Li2Fe3TeO8 (space group P6_3mc, No. 186), pressure: 4.5 GPa / GGA-PBEsol / near-Fermi-level density of states (DOS, window half-width ≈ 0.4 eV): 0.616 states/eV per atom / spin polarization ratio near the Fermi energy: -27.02 % / largest single-site spin moment (m_max): 3.193 Bohr magnetons
HfTiNbN3 (space group P-3m1, No. 164) / DFT-LDA / near-Fermi-level density of states (DOS, window half-width ≈ 0.4 eV): 0.401 states/eV per atom